r2SCAN meta-GGA predicts that Sr₂Pd₄AgIn₃ (P4̄m2) has a states at the Fermi level per eV per atom of its element (Sr 4d) of 0.43, a states at the Fermi level per eV per atom of its element (Pd 4d) of 0.21, a states at the Fermi level per eV per atom of its element (Ag 4d) of 0.051, a states at the Fermi level per eV per atom of its element (In 5s) of 0.076 and a states at the Fermi level per eV per atom of its element (In 5p) of 0.67. r2SCAN meta-GGA gives Cs₄PtTe (P4/mmm) a distance to the next valence band of 0.00 eV. r2SCAN meta-GGA predicts that Ta₂IrAu (P4/mmm) has a volume of 16.6 Å³ per atom. r2SCAN+U gives PuNbO₆ (R3̄) an electrons per atom (filled shells, Pu 6d) of 1.5, a band centre from the valence band top (filled shells, Pu 6d) of -3.24 eV, an electrons per atom (filled shells, Pu 5f) of 4.6, a band centre from the valence band top (filled shells, Pu 5f) of -2.02 eV, an electrons per atom (filled shells, Nb 4d) of 2.4 and a band centre from the valence band top (filled shells, Nb 4d) of -3.51 eV. r2SCAN meta-GGA predicts that Ca₃Zn₃In (C2/m) has an electrons per atom (filled shells, Zn 3d) of 10, a band centre from the Fermi level (filled shells, Zn 3d) of -7.34 eV, an electrons per atom (filled shells, In 5s) of 1.6, a band centre from the Fermi level (filled shells, In 5s) of -5.46 eV, an electrons per atom (filled shells, In 5p) of 3.4 and a band centre from the Fermi level (filled shells, In 5p) of -2.07 eV. r2SCAN meta-GGA gives ZrCoGa (P-62m) a states at the Fermi level per eV per atom of its element (Zr 4d) of 0.54, a states at the Fermi level per eV per atom of its element (Co 3d) of 0.48, a states at the Fermi level per eV per atom of its element (Ga 4s) of 0.011 and a states at the Fermi level per eV per atom of its element (Ga 4p) of 0.29. r2SCAN+rVV10 gives K₂ZrTeSe₂ (Cmcm) a nearest neighbours (Zr–Se) of 2.65 Å, a nearest neighbours (Zr–Te) of 2.69 Å and a nearest neighbours (K–Se) of 3.31 Å. r2SCAN meta-GGA gives MgCu₂Au (Pmmn) a permittivity at 633 nm (ε1) of -16 and a permittivity at 633 nm (ε2) of 10.